Simulation summary

When calcium-site lanthanum (6-fold site) in Ca₄PdO₆ (R3̄c, rhombohedral) (1 of 16 replaced) is calculated with AM05 (remark: doubtful: it includes the strain energy of another functional's geometry), the energy of substitution is 0.0 eV.
When selenium-site sulfur in Nb₃MnSe₆ (P6₃22, hexagonal) (1 of 24 replaced) is calculated with HSE06, the energy of substitution is -0.4 eV.
When vanadium-site nickel (site 3 of 3) in VWN₂ (P3m1, trigonal) (1 of 12 replaced) is calculated with PBEsol, the energy of substitution is 3.4 eV.
When tin-site yttrium in zeta′-Au₅Sn (1 of 4 replaced) is calculated with r2SCAN (remark: doubtful), the energy of substitution is -2.6 eV.
We ran optB88-vdW on Ga substituting for Mg in BaMgCu2 (R-3m) (1 in 8) (remark: doubtful: it includes the strain energy of another functional's geometry) and found that its energy of substitution is -0.4 eV.
We ran r2SCAN on oxygen-site fluorine (site 1 of 2) in CaNi₄O₈ (R3̄m, rhombohedral) (1 of 16 replaced) and found that its energy of substitution is -1.5 eV.
When hafnium-site sodium in ordered Hf₀.₂₅Zr₀.₇₅Bi (Pmmn, orthorhombic) (1 of 4 replaced) is calculated with optB88-vdW (remark: doubtful: it includes the strain energy of another functional's geometry), the energy of substitution is 0.5 eV.
We ran rVV10 on fluorine-site bromine (site 6 of 6) in ZnAs₂F₁₂ (P1̄, triclinic) (1 of 36 replaced) and found that its energy of substitution is 2.4 eV.